Calculated properties

crystal	system	theory	remark	Huang Rhys factor (charge -2, from the geometry of charge -1)
m-hafnium dioxide	N_i defect, net spin 0 μB at charge -1 and 1 μB at charge -2	HSE06 hybrid DFT	one charge is never the lowest (negative U); one vibration describes it poorly; from an extrapolated curve; such values missed their lab check	110